Mg on In's site next to Si on In's site in zinc-blende InP (F-43m) (charge 0, Cs symmetry) was studied in HSE06 at r2SCAN's lattice (remark: further local modes may be missing), where its mean distance from Si to 4 P neighbours (for the defect's Si, 64-site cell, one k-point) equals 2.312 Å and its mean distance from Mg to 4 P neighbours (for the defect's Mg, 64-site cell, one k-point) equals 2.545 Å.